Calculated properties

monoclinic HfO2 in P21/c, Ta on Hf's site next to Zr on Hf's site, charge -1, spin 1, about C1 symmetry, nucleus: Ta with 7 O at 2.10 to 2.26 Å, part of the defect and with the most spin by PBEsol on HSE06 geometries (remark: transition-metal guests' couplings missed their lab check; the orbital term is left out, and may be large; the isotropic part lacks core polarization) => axial component b of the ¹⁸¹Ta hyperfine tensor (A∥ = A$_{iso}$ + 2b) -17.1 MHz